* NbMo2S3Se3 [P3m1], neutral vacancy on the sulfur sublattice (V_{S}) (site 1 of 3), supercell size: 36 atoms, reference: pure elements: SCAN (remark: doubtful: it includes the strain energy of another functional's geometry) E_f 2.68 eV
* Ga2TeSe [P3m1], neutral Cu interstitial, 48-atom cell, from the pure elements: PBE+D3(BJ) E_f 1.43 eV
* Sc2SeTe2, neutral Te vacancy in a sheet, 35-atom cell, from the pure elements: WC (remark: doubtful: it includes the strain energy of another functional's geometry) E_f 2.46 eV
* InBAl2Sb4 [Pmm2], neutral Sb vacancy (next to 2 Al and 2 B), 32-atom cell, from the pure elements: revPBE+D3(BJ) (remark: doubtful: it includes the strain energy of another functional's geometry) E_f 3.27 eV
* MoVSSe3 [P3m1], neutral vacancy on the selenium sublattice (v_{Se}) (site 3 of 3), supercell size: 24 atoms, reference: pure elements: LDA (remark: doubtful: it includes the strain energy of another functional's geometry) E_f 3.19 eV
* HfZrTi2W8 [P3m1], neutral tungsten-on-titanium antisite defect (W_{Ti}) (next to 3 Ti, 12 W and 1 Zr), supercell size: 36 atoms, reference: pure elements: r²SCAN+rVV10 E_f 1.11 eV
* trigonal Te [P3121], neutral Te vacancy, 27-atom cell, from the pure elements: PBEsol (remark: doubtful) E_f 0.70 eV [lab value: Te (P3121): vacancy formation energy = 0.8 eV (single crystal, approximate, from quenched-in acceptor concentration attributed to vacancies, quenching)]
* HfTiO4 [P-421m], neutral interstitial oxygen (O_{i}), supercell size: 24 atoms, reference: pure elements: LAK (remark: doubtful: it includes the strain energy of another functional's geometry) E_f 1.54 eV
* MgCdZnO3 [P3m1], neutral O vacancy (next to 1 Mg and 3 Zn), 24-atom cell, from the pure elements: MACE-MPA-0+D3(BJ) (machine-learned potential) E_f 5.01 eV
* MgZnO2 [Pmc21], neutral vacancy on the magnesium sublattice (V_{Mg}), supercell size: 32 atoms, reference: pure elements: MACE-MPA-0 (machine-learned potential) E_f 6.71 eV
* SnSiGe2 [P3m1], neutral Sn-on-Ge antisite (site 1 of 6), 36-atom cell, from the pure elements: MACE-MPA-0 (machine-learned potential) E_f 0.09 eV
* Mg5ZnO6 [Cm], neutral vacancy on the magnesium sublattice (V_{Mg}) (site 5 of 5), supercell size: 36 atoms, reference: pure elements: r2SCAN E_f 8.76 eV
* Sn2GeSe6 [P-31m], neutral tin-on-selenium antisite defect (Sn_{Se}), supercell size: 27 atoms, reference: pure elements: LDA (remark: doubtful: it includes the strain energy of another functional's geometry) E_f -0.11 eV
* GaAl3P2Sb2 [P-4m2], neutral Al-on-Ga antisite, 32-atom cell, from the pure elements: PBE E_f -0.02 eV
* CdZn5O6 [Pmm2], neutral vacancy on the oxygen sublattice (V_{O}) (site 1 of 4), supercell size: 24 atoms, reference: pure elements: PBE E_f 3.23 eV
* Ga5AlN6 [Cm], neutral Al-on-Ga antisite (site 3 of 5), 24-atom cell, from the pure elements: PBEsol E_f -1.75 eV